Simulation summary

DFT (PBEsol) run on strontium-doped tetragonal Hf0.5Zr0.5O2 (space group P42/nmc) with Sr on 3.12% of its cation sites and compensating vacancies on 1.56% of its O sites, in-plane lattice fixed to the polar phase's (001) plane at -3% biaxial strain, most stable orientation of this phase, one Zr16Hf15SrO63 special quasirandom structure (remark: not checked against measurements) finished: ε_∞ (mean) = 5.32
DFT (LDA) run on gadolinium-doped tetragonal ZrO2 (space group P42/nmc) with Gd on 18.8% of its cation sites and compensating vacancies on 4.69% of its O sites, zero external stress, random alloy modelled by one Zr26Gd6O61 SQS (remark: not checked against measurements; the tetragonal cell is distorted, and is tetragonal only on average; nearer to cubic than to tetragonal) finished: ε_∞ (mean) = 5.34
r²SCAN+rVV10 run on barium-doped tetragonal HfO2 (space group P42/nmc) with Ba on 3.12% of its cation sites and compensating vacancies on 1.56% of its O sites, in-plane lattice fixed to the polar phase's (111) plane at +2% biaxial strain, most stable orientation of this phase, one Hf31BaO63 special quasirandom structure (remark: not checked against measurements; the tetragonal cell is distorted, and is tetragonal only on average) finished: ε_∞ (mean) = 4.74
DFT (LDA) run on tetragonal (P42/nmc) ZrO2 with Al on 12.5% of the cation sites and F on 6.25% of the anion sites, stress-free, one quasi-random Zr28Al4O60F4 cell (remark: not checked against measurements; the tetragonal cell is distorted, and is tetragonal only on average) finished: ε_∞ (mean) = 5.15
hybrid DFT (HSE06) run on ytterbium-doped tetragonal HfO2 (space group P42/nmc) with Yb on 6.25% of its cation sites and compensating vacancies on 1.56% of its O sites, zero external stress, random alloy modelled by one Hf30Yb2O63 SQS (remark: not checked against measurements; the tetragonal cell is distorted, and is tetragonal only on average) finished: ε_∞ (mean) = 4.39
DFT (PBEsol) run on tetragonal (P42/nmc) Hf0.75Zr0.25O2 with La on 12.5% of the cation sites and compensating vacancies on 3.12% of the O sites, stress-free, one quasi-random Hf21Zr7La4O62 cell (remark: not checked against measurements; the tetragonal cell is distorted, and is tetragonal only on average; nearer to cubic than to tetragonal) finished: ε_∞ (mean) = 5.20
DFT (PBEsol) run on monoclinic Hf0.5Zr0.5O2, space group P21/c, doped with calcium (6.25% of cation sites) and containing 3.12% compensating oxygen vacancies, zero external stress, random alloy modelled by one Hf15Zr15Ca2O62 SQS (remark: not checked against measurements) finished: ε_∞ (mean) = 4.98
DFT (PBEsol) run on scandium-doped tetragonal HfO2 (space group P42/nmc) with Sc on 6.25% of its cation sites and compensating vacancies on 1.56% of its O sites, in-plane lattice fixed to the polar phase's (111) plane at +2% biaxial strain, most stable orientation of this phase, one Hf30Sc2O63 special quasirandom structure (remark: not checked against measurements; the tetragonal cell is distorted, and is tetragonal only on average) finished: ε_∞ (mean) = 5.06
DFT (LDA) run on tetragonal (P42/nmc) ZrO2 with Nd on 6.25% of the cation sites and compensating vacancies on 1.56% of the O sites, stress-free, one quasi-random Zr30Nd2O63 cell (remark: not checked against measurements; the cell is held, and may deform if free) finished: ε_∞ (mean) = 5.53
DFT (PBEsol) run on monoclinic (P21/c) ZrO2 with Ge on 9.38% of the cation sites, stress-free, one quasi-random Zr29Ge3O64 cell (remark: not checked against measurements) finished: ε_∞ (mean) = 5.23
DFT (LDA) run on P42/nmc Hf0.5Zr0.5O2 containing 1.56% uncompensated V_O per O site, in-plane lattice fixed to the polar phase's (111) plane at -2% biaxial strain, most stable orientation of this phase, one Hf16Zr16O63 special quasirandom structure (remark: not checked against measurements; the tetragonal cell is distorted, and is tetragonal only on average) finished: ε_∞ (mean) = 5.46
DFT (LDA) run on polar orthorhombic (Pca21) ZrO2 with Er on 6.25% of the cation sites and compensating vacancies on 1.56% of the O sites, stress-free, one quasi-random Zr30Er2O63 cell (remark: not checked against measurements) finished: ε_∞ (mean) = 5.41
DFT (r2SCAN) run on polar orthorhombic (Pca21) HfO2 with Al on 6.25% of the cation sites, Sc on 6.25% of the cation sites and compensating vacancies on 3.12% of the O sites, stress-free, one quasi-random Hf28Al2Sc2O62 cell (remark: not checked against measurements) finished: ε_∞ (mean) = 4.57
DFT (PBEsol) run on monoclinic (P21/c) HfO2 with In on 12.5% of the cation sites and Ta on 12.5% of the cation sites, stress-free, one quasi-random Hf24In4Ta4O64 cell (remark: not checked against measurements) finished: ε_∞ (mean) = 5.08
r²SCAN+rVV10 run on dysprosium-doped tetragonal Hf0.5Zr0.5O2 (space group P42/nmc) with Dy on 18.8% of its cation sites and compensating vacancies on 4.69% of its O sites, zero external stress, random alloy modelled by one Hf13Zr13Dy6O61 SQS (remark: not checked against measurements; the tetragonal cell is distorted, and is tetragonal only on average; nearer to cubic than to tetragonal) finished: ε_∞ (mean) = 4.75
r²SCAN+rVV10 run on yttrium-doped tetragonal ZrO2 (space group P42/nmc) with Y on 6.25% of its cation sites and compensating vacancies on 1.56% of its O sites, in-plane lattice fixed to the polar phase's (111) plane at +2% biaxial strain, most stable orientation of this phase, one Zr30Y2O63 special quasirandom structure (remark: not checked against measurements; the tetragonal cell is distorted, and is tetragonal only on average) finished: ε_∞ (mean) = 4.96
DFT (r2SCAN) run on lead-doped tetragonal Hf0.5Zr0.5O2 (space group P42/nmc) with Pb on 9.38% of its cation sites and compensating vacancies on 4.69% of its O sites, zero external stress, random alloy modelled by one Zr15Hf14Pb3O61 SQS (remark: not checked against measurements; the tetragonal cell is distorted, and is tetragonal only on average) finished: ε_∞ (mean) = 4.99
DFT (PBEsol) run on polar orthorhombic (Pca21) ZrO2 with C on 3.12% of the cation sites, stress-free, one quasi-random Zr31CO64 cell (remark: not checked against measurements) finished: ε_∞ (mean) = 5.42
DFT (r2SCAN) run on Ce-doped monoclinic Hf0.25Zr0.75O2 (P21/c) with 6.25% of cation sites substituted, zero external stress, random alloy modelled by one Zr23Hf7Ce2O64 SQS (remark: not checked against measurements) finished: ε_∞ (mean) = 4.90
DFT (LDA) run on beryllium-doped tetragonal ZrO2 (space group P42/nmc) with Be on 3.12% of its cation sites and compensating vacancies on 1.56% of its O sites, zero external stress, random alloy modelled by one Zr31BeO63 SQS (remark: not checked against measurements; the cell is held, and may deform if free) finished: ε_∞ (mean) = 5.50
r²SCAN+rVV10 run on tetragonal (P42/nmc) ZrO2:Nb,N with Nb at a cation-site fraction of 6.25% and N at an anion-site fraction of 3.12%, zero external stress, random alloy modelled by one Zr30Nb2O62N2 SQS (remark: not checked against measurements) finished: ε_∞ (mean) = 5.27
hybrid DFT (HSE06) run on vacancy-compensated HfO2:Al (space group P42/nmc, 6.25 at.% Al on a cation basis, 1.56% of O sites empty, dopants successively filling neighboring cation planes ⊥ b of the polar phase), unstrained Hf30Al2O63 supercell (remark: not checked against measurements; the tetragonal cell is distorted, and is tetragonal only on average; the cell is held, and may deform if free) finished: ε_∞ (mean) = 4.34
r²SCAN+rVV10 run on polar Pca2₁ phase of HfO2 with 18.8 cat.% Dy and compensating vacancies on 4.69% of O sites, zero external stress, random alloy modelled by one Hf26Dy6O61 SQS (remark: not checked against measurements; the polar phase is strongly distorted) finished: ε_∞ (mean) = 4.57
DFT (r2SCAN) run on polar orthorhombic (Pca21) HfO2 with Sr on 6.25% of the cation sites and compensating vacancies on 3.12% of the O sites, with the dopants filling adjacent cation planes in turn, normal to the polar phase's c axis, stress-free, Hf30Sr2O62 cell (remark: not checked against measurements) finished: ε_∞ (mean) = 4.60